SnBi [Cmce], (001) face, 6.5 Å film; GGA-PBEsol (remark: doubtful); DOS within ~0.2 eV of E_F 0.384 states/eV per atom
ZnSiN2 [P3m1], (11-20) face, 4.6 Å film; PW91 (remark: doubtful: it includes the strain energy of another functional's geometry); γ_surf 1.38 J m-2
Ti4CN3 [Pm-3m]; PET-OMAD-S (machine-learned potential); bulk modulus B 280 GPa
TiAl4 [C2/m], (100) face, 10.8 Å film; GGA-PBE; DOS within ~0.2 eV of E_F 0.550 states/eV per atom
WMo3Te6S2 [Pm]; rev-vdW-DF2; average distance d_avg from Te to the 3 nearest atoms 2.730 Å; average distance d_avg from S to the 3 nearest atoms 2.431 Å
Zr3Ti [Imm2]; WC; DOS within ~0.4 eV of E_F 1.257 states/eV per atom
YSc2N3 [C2/c]; PET-MAD-S 1.6 (machine-learned potential); formation energy from the elements -2.09 eV atom⁻¹
KHgAs [P6_3/mmc], neutral potassium vacancy (VK), 24-atom cell, from the pure elements; r²SCAN; formation energy 2.48 eV
NiSi2 [Fm-3m], (110) surface, 5.8 Å film; GGA-PBE; γ_surf 1.26 J m-2
MoP4 [C2/c]; GGA-PBEsol; formation energy from the elements -0.41 eV atom⁻¹
CaMnSi [P4/nmm], (100) face, 9.8 Å film; DFT-LDA; DOS within ~0.2 eV of E_F 0.829 states/eV per atom; degree of spin polarisation around E_F -18.91 %; largest local spin magnetic moment μ_spin 2.880 μB
Li2Sr2CTe [Pmn2_1], (100) face, 8.2 Å film; HSE06@PBE; electron affinity 2.13 eV
NiCuAl [P3m1], (11-20) face, 6.7 Å film; GGA-PBE; average nearest-neighbor distance ⟨d_NN⟩ 2.421 Å; slab thickness between the outermost nuclei 5.763 Å; shortest interatomic distance 2.333 Å
HfSSe [Cm]; r2SCAN+D3(BJ); lattice parameter a 13.73 Å; lattice parameter b 3.684 Å; unit-cell parameter c 8.811 Å; ρ_calc 6.735 g/cm³; average nearest-neighbor distance ⟨d_NN⟩ 2.571 Å; conventional-cell β 106.0 degrees
B4As2BiSb [P-42m]; GGA-PBE; cell volume per atom 16.6 A^3/atom
NaBaP [P-62m], (10-10) face, 13.6 Å film; GGA-PBE; electron affinity 1.78 eV